compound; space group; method; density of states at the Fermi energy [per eV per atom]
Cu2FeAl; P4/mmm; r2SCAN; 0.48
NdRhGe2; Cmcm; r2SCAN; 0.45
CuMgIn2Te4; I-42m; r2SCAN+rVV10; 0.37
SrLaIn; Pnma; r2SCAN; 0.095